Crystal  Space group  Functional  Result
orthorhombic CrGaSiO₅  Pnnm  r2SCAN  mean atomic volume 11.5 Å³/atom
Ni3Ru3Al4Te2  P-4m2  HSE06  magnetic moment 0.00 Bohr magnetons per atom